| Formula | Space group | Functional | Formation energy [eV/atom] |
|---|---|---|---|
| AgAuGaPd | I-4m2 | GGA-PBEsol | -0.25 |
| Au2SiS3 | Cc | GGA-PBEsol | -0.26 |
| SrCd2SnSi | I4mm | GGA-PBEsol | -0.27 |
| CdMg2Se6Zn3 | P3m1 | BLYP | -1.00 |